Computed values

r²SCAN+U predicts that samarium chromite [Pnma, No. 62] (calculated at 600 K) has a cubic force at classical thermal amplitudes (% of harmonic) of 19, a four-phonon scattering as a percentage of all scattering of heat-carrying phonons of 10 and a tunnelling contribution as a percentage of thermal conductivity of 11. DFT (r2SCAN) predicts that barium pyrovanadate [P-1, No. 2] (calculated at 300 K) has a cubic force at classical thermal amplitudes (% of harmonic) of 15, a four-phonon scattering as a percentage of all scattering of heat-carrying phonons of 12 and a tunnelling contribution as a percentage of thermal conductivity of 29. r²SCAN+rVV10 predicts that CuMnTe3Y [Cmcm, No. 63] (calculated at 300 K) has a cubic force at classical thermal amplitudes (% of harmonic) of 22, a four-phonon scattering as a percentage of all scattering of heat-carrying phonons of 9 and a tunnelling contribution as a percentage of thermal conductivity of 7. DFT (r2SCAN) gives Ga3O7P [R3m, No. 160] (calculated at 600 K) a cubic force at classical thermal amplitudes (% of harmonic) of 19, a four-phonon scattering as a percentage of all scattering of heat-carrying phonons of 32 and a tunnelling contribution as a percentage of thermal conductivity of 20. DFT (r2SCAN) gives scheelite-type calcium chromate (calculated at 600 K) a cubic force at classical thermal amplitudes (% of harmonic) of 20, a four-phonon scattering as a percentage of all scattering of heat-carrying phonons of 20 and a tunnelling contribution as a percentage of thermal conductivity of 28. r²SCAN+rVV10 predicts that Au3NbTe4 [P-43m, No. 215] (calculated at 300 K) has a cubic force at classical thermal amplitudes (% of harmonic) of 22, a four-phonon scattering as a percentage of all scattering of heat-carrying phonons of 21 and a tunnelling contribution as a percentage of thermal conductivity of 2. r²SCAN+U predicts that Ba4Mn3ZrO12 [R-3m] (at 300 K) has a cubic force at classical thermal amplitudes (% of harmonic) of 14, a four-phonon scattering as a percentage of all scattering of heat-carrying phonons of 7 and a tunnelling contribution as a percentage of thermal conductivity of 7. DFT (r2SCAN) gives LiNdP4O12 [C2/c] (at 300 K) a cubic force at classical thermal amplitudes (% of harmonic) of 13, a four-phonon scattering as a percentage of all scattering of heat-carrying phonons of 15 and a tunnelling contribution as a percentage of thermal conductivity of 10.